First-principles data

Formula & Case & Method & Remark & Change in ideal tensile strength relative to the clean grain boundary [%] \\
\hline
Cl replacing Cu at the Σ5 [001](210) symmetrical tilt boundary of fcc Cu & chlorine at an areal density of one atom per 0.14 nm² of interface, tensile loading normal to the interface at 0 K, no transverse strain allowed, 30-site bicrystal with a minimum width of 3.6 Å and interfaces 12 Å apart & RPBE & not checked against measurements; the boundary with Cl gave way in part first, so it may depend much on the loading steps & -28.0 \\